transition-state theory on optB88-vdW//r²SCAN+rVV10 (no better than guessing on published processes) gives the initial uptake of MoCl5 after the inhibitor 3-hexyne (100 Pa; a layer with a one-molecule gap in each cell wherever it stays) on pair of bare Mo(110) and, as its reference, amorphous SiO₂ with 4.1 OH/nm² (10 Pa precursor partial pressure) (remark: r2SCAN+rVV10 missed its lab check on sticking probabilities; first steps on ideal surfaces, not a film's selectivity; one patch of a glass that a learned potential made; the slab has a lower form; this approach missed its lab check on selectivity; uptake on Mo(110) may be too high; uptake on SiO2 may be too low) a decadic logarithm of the uptake rate ratio r(Mo(110))/r(SiO₂) at 250 °C of 0.0, a decadic logarithm of the uptake rate ratio r(Mo(110))/r(SiO₂) at 400 °C of 0.4 and a decadic logarithm of the uptake rate ratio r(Mo(110))/r(SiO₂) at 550 °C of 1.0.